PET-MAD-S 1.6 (machine-learned potential) run on InGa₃As₃Sb (P3m1) finished: frequency of the lowest Γ-point optical mode (negative values denote imaginary frequencies) = 41.88 cm^-1
r2SCANh run on Mo₃WTe₈ (Imm2), +1.5% equibiaxial strain in (010) finished: calculated direct gap E_g,dir = 1.319 eV
PET-OMAD-S (machine-learned potential) run on TaB (Fm-3m) finished: Hill-averaged shear modulus G_H = 172.1 GPa, E_VRH = 417.4 GPa, elastic tensor component C11 = 553.0 GPa, elastic tensor component C12 = 86.52 GPa, elastic tensor component C44 = 140.2 GPa, isotropic Poisson ratio (VRH) = 0.213
vdW-DF-C09 run on FeCo8 (I4/mmm) finished: calculated E_g = 0.00 eV